Q: What does a collision-limit estimate on PBE0-D3(BJ) give for the gas-phase reaction Si(NMe2)3(NiPr2) → Si(NMe2)3 + NiPr2 (remark: not checked against measurements)?
A: The log10 of an upper bound on the high-pressure rate constant in s⁻¹ (200 °C) is -18.3, the log10 of an upper bound on the high-pressure rate constant in s⁻¹ (300 °C) is -11.3 and the log10 of an upper bound on the high-pressure rate constant in s⁻¹ (400 °C) is -6.4.

Q: What does a collision-limit estimate on r2SCAN-D4//PBE0-D3(BJ) give for the gas-phase reaction [GaH2Cl]2 → 2 GaH2Cl (remark: not checked against measurements)?
A: The log10 of an upper bound on the high-pressure rate constant in s⁻¹ (200 °C) is 5.4, the log10 of an upper bound on the high-pressure rate constant in s⁻¹ (300 °C) is 7.5 and the log10 of an upper bound on the high-pressure rate constant in s⁻¹ (400 °C) is 9.0.

Task: estimate the a collision-limit estimate on PBE0-D3(BJ) result for the gas-phase reaction Ni(PF3)2 → Ni(PF3) + PF3 (remark: not checked against measurements).
Answer: log10 of an upper bound on the high-pressure rate constant in s⁻¹ (200 °C) -0.1, log10 of an upper bound on the high-pressure rate constant in s⁻¹ (300 °C) 3.1 and log10 of an upper bound on the high-pressure rate constant in s⁻¹ (400 °C) 5.2

Task: estimate the a collision-limit estimate on PBE0-D3(BJ) result for the gas-phase reaction BCl2(OtBu) → BCl2 + OtBu (remark: not checked against measurements).
Answer: log10 of an upper bound on the high-pressure rate constant in s⁻¹ (200 °C) -40.1, log10 of an upper bound on the high-pressure rate constant in s⁻¹ (300 °C) -29.7 and log10 of an upper bound on the high-pressure rate constant in s⁻¹ (400 °C) -22.3

Q: What does a collision-limit estimate on PBE0-D3(BJ) give for the gas-phase reaction [Zr(vinyl)4]2 → 2 Zr(vinyl)4 (remark: not checked against measurements; at the collision or kT/h limit)?
A: The log10 of an upper bound on the high-pressure rate constant in s⁻¹ (200 °C) is 13.0.

Task: estimate the a collision-limit estimate on CCSD(T)//PBE0-D3(BJ) result for the gas-phase reaction LaCl3(OH2) → LaCl3 + H2O (remark: not checked against measurements).
Answer: log10 of an upper bound on the high-pressure rate constant in s⁻¹ (200 °C) 6.1, log10 of an upper bound on the high-pressure rate constant in s⁻¹ (300 °C) 8.0 and log10 of an upper bound on the high-pressure rate constant in s⁻¹ (400 °C) 9.2

Q: What does a collision-limit estimate on PBE0-D3(BJ) give for the gas-phase reaction Ge(guan)2 → Ge(guan) + guan (guan: N,N'-diisopropyl-2-dimethylamidoguanidinato) (remark: not checked against measurements)?
A: The log10 of an upper bound on the high-pressure rate constant in s⁻¹ (200 °C) is -8.8, the log10 of an upper bound on the high-pressure rate constant in s⁻¹ (300 °C) is -3.5 and the log10 of an upper bound on the high-pressure rate constant in s⁻¹ (400 °C) is 0.2.

Q: What does a collision-limit estimate on ωB97M-V//PBE0-D3(BJ) give for the gas-phase reaction GaMe2(NMe2) → GaMe(NMe2) + Me (remark: not checked against measurements)?
A: The log10 of an upper bound on the high-pressure rate constant in s⁻¹ (200 °C) is -17.2, the log10 of an upper bound on the high-pressure rate constant in s⁻¹ (300 °C) is -11.0 and the log10 of an upper bound on the high-pressure rate constant in s⁻¹ (400 °C) is -6.6.

Q: What does a collision-limit estimate on ωB97M-V//PBE0-D3(BJ) give for the gas-phase reaction AlEt3(PH3) → AlEt3 + PH3 (remark: not checked against measurements; at the collision or kT/h limit)?
A: The log10 of an upper bound on the high-pressure rate constant in s⁻¹ (300 °C) is 13.1 and the log10 of an upper bound on the high-pressure rate constant in s⁻¹ (400 °C) is 13.1.

Task: estimate the a collision-limit estimate on CCSD(T)//PBE0-D3(BJ) result for the gas-phase reaction AlMe2(NEtMe) → AlMe(NEtMe) + Me (remark: not checked against measurements).
Answer: log10 of an upper bound on the high-pressure rate constant in s⁻¹ (200 °C) -20.2, log10 of an upper bound on the high-pressure rate constant in s⁻¹ (300 °C) -13.5 and log10 of an upper bound on the high-pressure rate constant in s⁻¹ (400 °C) -8.8

Q: What does a collision-limit estimate on r2SCAN-D4//PBE0-D3(BJ) give for the gas-phase reaction MgBr2 → MgBr + Br (remark: not checked against measurements)?
A: The log10 of an upper bound on the high-pressure rate constant in s⁻¹ (200 °C) is -27.1, the log10 of an upper bound on the high-pressure rate constant in s⁻¹ (300 °C) is -19.5 and the log10 of an upper bound on the high-pressure rate constant in s⁻¹ (400 °C) is -14.1.

Task: estimate the a collision-limit estimate on ωB97M(2)//PBE0-D3(BJ) result for the gas-phase reaction Si(CH2tBu)(OMe)3 → Si(OMe)3 + CH2tBu (remark: not checked against measurements).
Answer: log10 of an upper bound on the high-pressure rate constant in s⁻¹ (200 °C) -23.2, log10 of an upper bound on the high-pressure rate constant in s⁻¹ (300 °C) -15.5 and log10 of an upper bound on the high-pressure rate constant in s⁻¹ (400 °C) -10.1

Task: estimate the a collision-limit estimate on ωB97M(2)//PBE0-D3(BJ) result for the gas-phase reaction HfCpBr3 → HfCpBr2 + Br (remark: not checked against measurements).
Answer: log10 of an upper bound on the high-pressure rate constant in s⁻¹ (200 °C) -29.8, log10 of an upper bound on the high-pressure rate constant in s⁻¹ (300 °C) -21.7 and log10 of an upper bound on the high-pressure rate constant in s⁻¹ (400 °C) -16.0

Task: estimate the a collision-limit estimate on ωB97M-V//PBE0-D3(BJ) result for the gas-phase reaction AlMe2Cl(AsH3) → AlMe2Cl + AsH3 (remark: not checked against measurements; at the collision or kT/h limit).
Answer: log10 of an upper bound on the high-pressure rate constant in s⁻¹ (200 °C) 13.0

Q: What does a collision-limit estimate on CCSD(T)//PBE0-D3(BJ) give for the gas-phase reaction WF5(SMe) → WF5 + SMe (remark: not checked against measurements)?
A: The log10 of an upper bound on the high-pressure rate constant in s⁻¹ (200 °C) is -5.7, the log10 of an upper bound on the high-pressure rate constant in s⁻¹ (300 °C) is -1.3 and the log10 of an upper bound on the high-pressure rate constant in s⁻¹ (400 °C) is 1.7.

Q: What does a collision-limit estimate on ωB97M(2)//PBE0-D3(BJ) give for the gas-phase reaction [TaI5]2 → 2 TaI5 (remark: not checked against measurements)?
A: The log10 of an upper bound on the high-pressure rate constant in s⁻¹ (200 °C) is 10.7 and the log10 of an upper bound on the high-pressure rate constant in s⁻¹ (300 °C) is 12.4.